DFT results

amorphous Si₃N₄ surface terminated with 4.3 NH₂ and 4.3 NH per nm², etch step (*N)SiF3 + HCl(g) → *NH + SiClF3(g) (HCl breaking the last Si-N back bond; once the site has reacted with 2 HF), Si site with initial Si-F bond lengths of 1.58, 1.58 and 1.58 Å and Si-N of 1.67 Å, cleavage of the 1.67 Å bond, 1.16 nm² surface cell
functional: r2SCAN+rVV10
remark: not checked against measurements; a proton is already shared or passed in the adsorbed state; one patch of a glass that a learned potential made; one site of one small amorphous model; the surface is metastable, as it has a lower form
reactant adsorption energy (negative if bound): -1.09 eV

vitreous MgSiO₃, reaction Si-O + HCl → Si-Cl + H-O of one molecule with one Si-O bond, single site picked for low TS energy, d(Si–O) = 1.57 Å, attacked Si coordination 4 O, leaving O coordination 1 Si + 1 Mg, ∠Si–O–Mg = 117°
functional: r2SCAN+rVV10
remark: a learned potential made the glass; other bonds change too; the molecule splits at another bond first; the attacked bond doesn't fully break
ZPE correction to the reaction energy (from the gas-phase molecule and pristine glass): 0.18 eV